Calculated properties

Within PET-OMAD-S (machine-learned potential), tetragonal Al2Ru [I4/mmm] is found to have a Hill shear modulus of 108.9 GPa, an E_Hill of 268.1 GPa, an elastic stiffness constant C11 of 281.1 GPa, an elastic stiffness constant C12 of 114.9 GPa, an elastic stiffness constant C13 of 112.4 GPa and an elastic stiffness constant C33 of 255.0 GPa.
tetragonal ordered Sc0.5In0.5N [P4/nmm] (+0.75% isotropic strain within the (001) plane) was studied in TPSSh, where its computed electronic band gap equals 1.25 eV.
orthorhombic Au2GeSe3 [Imm2] was studied in rev-vdW-DF2, where its V/N equals 26.0 Å³/atom.
orthorhombic Cu2Ni [Cmcm] was studied in hybrid DFT (HSE06), where its V/N equals 11.4 Å³/atom.
Within DFT-PBEsol, La2Cu [I4/mcm] is found to have a compression modulus of 39 GPa.
orthorhombic Nb2VTiN2 [Imm2] was studied in PET-OMAD-S (machine-learned potential), where its frequency of the lowest Γ-point optical mode (negative values denote imaginary frequencies) equals 170.6 cm-1.
Within HSE12+SOC, MoTiSiGe3 [C2] is found to have a density of states within about 0.2 eV of the Fermi energy of 0.217 states/eV per atom.
orthorhombic Au3La2Sb [Pmm2] was studied in DFT (r2SCAN), where its E_form equals -0.96 eV per atom.
galena (PbS) [Fm-3m] ([110], [001] shear strain component = +3%) was studied in DFT (LDA), where its energy relative to the unstrained structure equals 1.043 meV per atom and its shear stress σs equals 0.519 GPa.
tetragonal AlPt2Ta [P4/mmm] was studied in vdW-DF3-opt1, where its frequency of the lowest Γ-point optical mode (negative values denote imaginary frequencies) equals 82.22 cm-1.
tetragonal BeS [P4/nmm] was studied in HSE06+D3(BJ), where its computed electronic band gap equals 4.20 eV. In the lab, BeS (F-43m) shows a band gap of 5.5 eV.
monoclinic InSc2N3 [C2/m] was studied in hybrid DFT (HSE06), where its computed electronic band gap equals 1.94 eV.
TiW [Amm2] was studied in DFT-PBEsol, where its λep equals 0.611 and its electron mean free path (EMFP) at 300 K equals 3.393 nm.
tetragonal GaCd2LiTe4 [I-42m] was studied in N12, where its computed Eg (direct) equals 1.194 eV.
hexagonal CuNiLaSi [P63mc] was studied in PET-OMat-S (machine-learned potential), where its frequency of the lowest Γ-point optical mode (negative values denote imaginary frequencies) equals 50.21 cm-1.
Within DFT-PBEsol, V2InN [P63/mmc] (remark: without LO-TO splitting) is found to have a top zone-centre optical mode of 629 cm-1.
monoclinic AlY2Si2 [C2/m] was studied in r²SCAN+D3(BJ), where its density of states within about 0.4 eV of the Fermi energy equals 0.422 states/eV per atom.
Within DD-PBE0, rhombohedral ZnHgCa2S4 [R3m] is found to have a computed electronic band gap of 2.36 eV.
tetragonal NiCu2I4 [I-42m] was studied in DFT (r2SCAN), where its net spin moment equals 0.00 μB/atom.
VAu [Pmma] was studied in DFT (r2SCAN), where its density of states within about 0.2 eV of the Fermi energy equals 0.951 states/eV per atom, its average Fermi velocity equals 2.850 10⁵ m/s, its Hill shear modulus equals 47.34 GPa, its E_Hill equals 131.3 GPa, its polarization-averaged intraband plasma energy equals 4.156 eV and its orientation-averaged ρλ product equals 9.812 10⁻¹⁶ Ω m².
Within DFT (r2SCAN), orthorhombic Cd3Mg2Se2Te3 [Imm2] (under 2 GPa pressure) (remark: without LO-TO splitting) is found to have a top zone-centre optical mode of 304 cm-1.
Within DFT-PBEsol, orthorhombic ordered Mo0.5W0.5Ge2 [Cmmm] (under 9 GPa pressure) is found to have a frequency of the lowest Γ-point optical mode (negative values denote imaginary frequencies) of 129.3 cm-1.
trigonal ZrIn2F6 [P-3m1] was studied in r²SCAN+rVV10, where its E_form equals -3.04 eV per atom.
Within PET-OMat-S (machine-learned potential), tetragonal AgAuPtY [I-4m2] is found to have a frequency of the lowest Γ-point optical mode (negative values denote imaginary frequencies) of 85.02 cm-1.